First-principles data

Task: estimate the GLLB-SC result for ScTaO4 in I-4m2 (+1.5% uniaxial strain along [100]).
Answer: m_e* 0.66 m_0

Task: estimate the PW91 result for Li2NbO6Ta in R-3 (uniaxial [1-100] strain of +1%) (remark: doubtful).
Answer: m_e* 0.60 m_0

Task: estimate the r²SCAN+D3(BJ) result for KLiTe in P4/nmm (+3% (001) biaxial strain).
Answer: m_e* 0.27 m_0

Task: estimate the GGA-PBE result for AlGa3In2P6 in Cm.
Answer: m_e* 0.10 m_0